Calculated properties

formula, symmetry, theory, result
HfNi₄Ag, F-43m, GGA-PBEsol, calculated bandgap 0.00 eV
BaAg₂ZnSi, Imm2, HSEsol, DOS near EF (about ±0.4 eV) 0.279 states/eV per atom